1. amorphous In-Ga-Zn-O (In:Ga:Zn = 2:2:1), Ga atom (bonded to 5 O at 1.85 to 2.04 Å) (the lower in coupling of 2 such), defect-free, melt-quenched sample 6: r²SCAN with semicore states (remark: such values missed their lab check; a learned potential made the glass) C_Q (e²qQ/h) of ⁷¹Ga -21.9 MHz
2. InGaZnO4 in the amorphous phase, Ga atom (bonded to 5 O at 1.82 to 2.11 Å), defect-free, melt-quenched sample 5: r²SCAN with semicore states (remark: such values missed their lab check; a learned potential made the glass) C_Q (e²qQ/h) of ⁷¹Ga -19.7 MHz
3. Ga2O3 in the amorphous phase, Ga atom (bonded to 5 O; 2.84 Å from the defect) at interstitial H (charge -1; as a hydroxyl; nearest metals Ga at 2.4 Å, Ga at 2.4 Å, Ga at 2.5 Å, Ga at 2.8 Å and Ga at 3.2 Å): LAK on r²SCAN geometries (remark: such values missed their lab check; a learned potential made the glass; metals trap two of the electrons, and in HSE06 such forms are almost never as stable as charge +1; includes a lasting rearrangement of the glass) C_Q (e²qQ/h) of ⁷¹Ga 13.2 MHz
4. amorphous oxide of Ga and Zn in the atomic ratio 1:1, Ga atom (bonded to 4 O; 2.12 Å from the defect) at an O vacancy holding two H (charge +2; as one H on metal and a hydroxyl; the missing O was bonded to 2 Ga and 1 Zn; nearest metals Ga at 1.7 Å, Ga at 2.1 Å, Zn at 2.2 Å, Zn at 3.3 Å and Zn at 3.5 Å): HSE06 on r²SCAN geometries (remark: such values missed their lab check; a learned potential made the glass) C_Q (e²qQ/h) of ⁷¹Ga 25.0 MHz